{"formula": "Cu5FeSc4Ga2O13", "sg": "P-6m2", "xc": "r2SCAN+U", "volume [Å³ per atom]": 12}